PBEsol on HSE06 geometries run on diamond cubic Si [Fd-3m], Pt on Si's site next to interstitial F, charge 0, spin 1/2, about Cs symmetry, nucleus: Si with 4 Si at 2.36 Å, 5.93 Å from the atom with the most spin, mean of 2 alike (remark: not a gapped ground state in this method; sensitive to the k-mesh) finished: site spin magnetisation (Voronoi-cell integration) = 0.026 electrons
HSE06 run on 4H-carborundum, (Vac_C–Al_Si) defect complex, 4H polytype, charge 0, spin 1/2, on the hexagonal site of C and the quasi-cubic site of Si, about Cs symmetry, nucleus: Si with 4 C at 1.88 Å, 3.01 Å from the atom with the most spin finished: site spin magnetisation (Voronoi-cell integration) = 0.021 electrons, s-projected spin magnetization within the atom's PAW sphere = 0.003 electrons, PAW-sphere p spin population of the atom = 0.006 electrons, d-orbital spin population in the atom's PAW sphere = 0.004 electrons